(V_N + H) near the interface of polar-oriented GaN with overlying SiO$_2$, 3.9 Å into the GaN from interface 1, the Ga face, (0001), of GaN against SiO2 by HSE06 (remark: one site in one model; the passivant doesn't stay bonded at the defect; not checked against measurements) => energy gained by binding H, relative to interstitial H 4.8 Å into GaN, for E$_F$ at the GaN valence-band edge -0.21 eV, binding energy (bound if positive) versus interstitial H at a depth of 4.8 Å in GaN, Fermi energy at mid-gap of GaN 0.83 eV